First-principles data

PBEsol on rescaled r²SCAN geometries predicts that a freestanding 0.48 nm (110) film of hafnium nitride (space group Fm-3m, cubic) (3 atomic layers) has a Fermi-level DOS per atom of 0.493 states/(eV atom).
PBEsol on rescaled r²SCAN geometries predicts that a freestanding 0.7 nm (110) film of niobium (space group Im-3m, cubic) (3 atomic layers, with 6.4 F atoms/nm² adsorbed in an ordered layer on the top face) has a DOS(E_F) normalised by the number of atoms in the conductor of 1.13 states/(eV atom).
DFT (r2SCAN) gives an unsupported nanowire of diameter 1.16 nm with its axis along [2-1-10], made of titanium (space group P6_3/mmc, hexagonal) (18 atoms per repeat) (remark: partly reconstructed from the ideal cut; a lower magnetic state may have been missed; magnetic here, unlike the bulk, perhaps spuriously) a Fermi-level DOS per atom of 0.850 states/(eV atom).
DFT (PBEsol) predicts that a-Co50W50 (melt-quenched, begun with parallel moments) (remark: a learned potential made the glass) has a g(E_F) of 1.0 states/(eV atom).
LDA on PBEsol geometries gives randomly placed V atoms on Ir sites in Ir (space group Fm-3m) (12.0 per 100 lattice sites) a Fermi-level DOS per atom of 0.85 states/(eV atom).
DFT (PBEsol) gives antisite disorder in FeSi2 (space group P4/mmm) (long-range order parameter 0.74, where 1 is ordered and 0 random, begun with parallel moments) (remark: not fully relaxed) a Fermi-level DOS per atom of 0.43 states/(eV atom) and a ΔE per atom with respect to the ideal crystal of 0.202 eV/atom.
PBEsol on rescaled r²SCAN geometries gives an unsupported nanowire of diameter 0.58 nm with its axis along [001], made of hafnium disilicide (space group Cmcm, orthorhombic) (6 atoms per repeat, as Hf2Si4) a Fermi-level DOS per atom of 0.750 states/(eV atom).
PBEsol on rescaled r²SCAN geometries gives an unsupported nanowire of diameter 0.82 nm with its axis along [10-10], made of tantalum disilicide (space group P6_222, hexagonal) (30 atoms per repeat, as Ta10Si20) a Fermi-level DOS per atom of 0.716 states/(eV atom).
r²SCAN on PBEsol geometries gives randomly distributed substitutional S on Rh sites in rhodium (space group Fm-3m, cubic) (2.9 per 100 lattice sites) (remark: not fully relaxed) a Fermi-level DOS per atom of 1.2 states/(eV atom).
DFT (PBEsol) predicts that randomly placed In atoms on Si sites in TiSi2 (space group Fddd) (2.9 per 100 lattice sites, or 4% of the Si sites) has a Fermi-level DOS per atom of 0.40 states/(eV atom).
DFT (PBEsol) gives randomly distributed substitutional Ir on Ru sites in ruthenium (space group P6_3/mmc, hexagonal) (25.0 per 100 lattice sites) a Fermi-level DOS per atom of 0.70 states/(eV atom).
PBEsol + non-self-consistent spin-orbit coupling on rescaled r²SCAN geometries gives an unsupported nanowire of diameter 0.47 nm with its axis along [100], made of zirconium trialuminide (space group I4/mmm, tetragonal) (D023 structure, 4 atoms per repeat, as Al3Zr) (remark: functionals differ widely on its moments) a Fermi-level DOS per atom of 1.13 states/(eV atom).